ZnCd3Hg6S4Te6 [Pm] | HSE | computed band gap: 0.00 eV
Hf3Fe4In [C2/m] | HSEsol | computed band gap: 0.00 eV
H2CoO2 [P-3m1] | DFT-LDA | computed band gap: 0.00 eV
Co3 Ti1, (0001) surface slab, ~8 Å thick | r²SCAN (remark: doubtful) | computed band gap: 0.00 eV
hexagonal As1 La1 Pt1(11-20) surface [P-6m2], film 4.3 angstroms in thickness | r²SCAN | computed band gap: 0.00 eV
rhombohedral O1 Zn1 [R3m] | HSE | computed band gap: 2.46 eV; vs experiment: O1 Zn1 (wurtzite, P63mc): band gap = 3.37 eV (bulk)
rhombohedral Hf2 N2 Zr1(11-20) surface [R3m], film 8.0 angstroms in thickness | GGA-PBEsol | computed band gap: 0.00 eV
orthorhombic Mg1 Te2(010) surface [Pnnm], film 17.6 angstroms in thickness | HISS+SOC | computed band gap: 1.65 eV
Ca2Ni3CuSi2 [P3m1] | GGA-PBEsol | computed band gap: 0.00 eV
orthorhombic Nb1 Pd2(010) surface [Immm], film 9.8 angstroms in thickness | GGA-PBEsol | computed band gap: 0.00 eV
rhombohedral Sc2 Te3(10-10) surface [R-3], film 8.1 angstroms in thickness | SCAN | computed band gap: 0.73 eV
tetragonal La5 N1 S4(110) surface [I4/mmm], film 5.7 angstroms in thickness | HSE | computed band gap: 0.00 eV
Ni1 Ru3 Y4, (100) surface slab, approximately 7 Å thick, {110} in cubic notation | HSE | computed band gap: 0.00 eV
orthorhombic ordered Ga0.5Al0.5Sb(100) surface [Pca2_1], film 15.0 angstroms in thickness | HSE | computed band gap: 0.69 eV
monoclinic Ni1 Y1 Zn3(010) surface [P2_1/m], film 4.0 angstroms in thickness | HSE12s | computed band gap: 0.00 eV
orthorhombic Ca3 In3 Mg2(010) surface [Immm], film 7.4 angstroms in thickness | HSE12s | computed band gap: 0.00 eV
Ge5Si [C2/m], (100) surface, 11.9 Å film, hydrogen-capped | HSE | computed band gap: 1.50 eV
monoclinic Ag2 Au6 In1(100) surface [C2/m], film 8.7 angstroms in thickness | DFT-LDA | computed band gap: 0.00 eV
monoclinic As1 Ca1 Zn1(110) surface [C2/m], film 11.6 angstroms in thickness | GGA-PBEsol (remark: doubtful: the gap is so narrow that the bands may be crossed or inverted) | computed band gap: 0.12 eV
rhombohedral Al1 C1 Zr2 [R-3m] | HSE | computed band gap: 0.00 eV
triclinic ordered PdGeSe0.25S0.75 [P1] | r²SCAN (remark: doubtful: the gap is so narrow that the bands may be crossed or inverted) | computed band gap: 0.14 eV
D022 TaNi3(100) surface, film 3.6 angstroms in thickness | r2SCAN+rVV10 | computed band gap: 0.00 eV
trigonal Po3 Ra2 Sr1(10-10) surface [P-3m1], film 4.4 angstroms in thickness | TM (remark: doubtful: the gap is so narrow that the bands may be crossed or inverted) | computed band gap: 0.09 eV
tetragonal Fe1 Ga3 Sc4(110) surface [P4/mmm], film 11.3 angstroms in thickness | HSE | computed band gap: 0.00 eV
L12 Ni3Fe(311) surface, film 4.2 angstroms in thickness | HSE | computed band gap: 0.00 eV
orthorhombic Mg1 N5 Ti4(010) surface [Immm], film 6.3 angstroms in thickness | HSE | computed band gap: 0.00 eV
Al2 Ca1 Pt1, (11-20) surface slab, about 9 Å thick, orientation given in the ordered crystal's axes, with indium in place of the outermost aluminum | HSE | computed band gap: 0.00 eV
monoclinic At1 Cd1 Cl1 [C2] | GGA-PBEsol | computed band gap: 1.94 eV
hexagonal H3 La1 [P6_3/mmc] | DFT-LDA | computed band gap: 0.00 eV; vs experiment: H3 La1 (Fm-3m): optical gap = 1.87 eV
orthorhombic Fr2 Te3(110) surface [Cmc2_1], film 13.9 angstroms in thickness | HSE12 | computed band gap: 1.84 eV
monoclinic Ce1 S6 Y3 [P2_1/m] | r²SCAN (remark: doubtful: so small a gap may close between the k-points) | computed band gap: 0.05 eV
monoclinic ordered NiSe1.5S0.5 [C2/m], 2D sheet, 1-layer slab | DFT-LDA | computed band gap: 0.00 eV